DFT results

r2SCAN+rVV10 with HSE06 band edges gives the In_Zn defect in InZnAsTe (#160) a (+/0) thermodynamic transition level above the valence band edge of 1.01 eV and a (+/0) thermodynamic transition level below the conduction band edge of 0.01 eV.

HSE06 gives the Ni_Ca defect in Bi2CaO4 (#15) (Wyckoff position 8f (0.21, 0.21, 0.34)) a (+/0) thermodynamic transition level above the valence band edge of 0.86 eV and a (+/0) thermodynamic transition level below the conduction band edge of 2.81 eV.

r2SCAN gives a self-localized hole in Li2CN2 (#139) a self-trapping energy EST of 0.26 eV, an Et − Ev of 1.13 eV, a structural distortion energy ΔE_dist of 0.87 eV and an activation energy for hopping of 0.12 eV.

HSE06 gives the F_i defect in SnZnF6 (#148) a (+/0) thermodynamic transition level above the valence band edge of 0.96 eV, a (+/0) thermodynamic transition level below the conduction band edge of 5.40 eV, a (0/−) thermodynamic transition level above the valence band edge of 2.28 eV and a (0/−) thermodynamic transition level below the conduction band edge of 4.08 eV.

r2SCAN+rVV10 with HSE06 band edges predicts that the V_Zr defect in Sn2Zr3Se8 (#12) (site 2a: 0 0 0) (remark: further charges may be stable) has a number of unpaired electrons (q = +1) of 1, a number of unpaired electrons (q = 0) of 0.00, a number of unpaired electrons (q = -2) of 0.00 and a number of unpaired electrons (q = -4) of 0.00.

r2SCAN+rVV10 with HSE06 band edges gives the Li_Sr defect in Sr5SeS4 (#12) (most favourable growth environment for this defect, position 4i, (x, y, z) = (0.4, 0, 0.6)) an E_f(q = +2, EF = E_VBM) of 1.50 eV, an E_f(q = 0, EF = E_VBM) of 1.50 eV and an E_f(q = -1, EF = E_VBM) of 2.17 eV.

r2SCAN predicts that a (101)-oriented chalcopyrite-type LiPN2 surface (top layer a half layer of N, then Li, from the bulk band edges) has an electron affinity (EA) of 1.15 eV.

DD-RSH-CAM predicts that the As_Al defect in luzonite-type AlGa3As4 has a spectral width of the emission at T = 300 K (h⁺ capture, initial q = 0) of 0.21 eV.

HSE06 predicts that a Na_Cu-Mg_Cu pair in cuprite (Cu2O) has a pair binding energy for p-type limit, EF = Ev (positive if bound) of 0.61 eV and a pair binding energy for EF = Ev + Eg/2 (positive if bound) of 0.61 eV.

r2SCAN gives a (100)-oriented Bi2InMg9 surface (#123) (top layer 6 Mg, then Mg3InBi2 and, on the other side, top layer Mg3InBi2, then 6 Mg) an average surface energy of 0.64 J/m^2 and an isotropic part of the mean tensile surface stress of 1.5 N/m.

r2SCAN+rVV10 with HSE06 band edges predicts that the V_S defect in W2SeS3 (#187) (Wyckoff position 2g (0, 0, 0.31), chemical potential limit giving the lowest defect formation energy) has a formation energy ΔEf with the Fermi level at the center of the bandgap of 2.12 eV.

r2SCAN predicts that CuZrF6 (P-1) has an enthalpy of formation of -3.17 eV atom⁻¹.